Simulation summary

According to DFT (PBEsol), Sr3Zn3BiAs2H3 (space group R3, rhombohedral) (at 7.5 gigapascals) has a lowest zone-center optical phonon frequency (negative if imaginary) of 77.43 cm^-1.